DFT results

According to PET-OMAD-S (machine-learned potential), ordered In0.5Al0.5N [P3m1] has a V/N of 12.9 A^3/atom.

According to Tersoff (force field), zinc-blende SiGe [F-43m] (+0.5% biaxial strain in the (001) plane) has a V/N of 21.4 A^3/atom.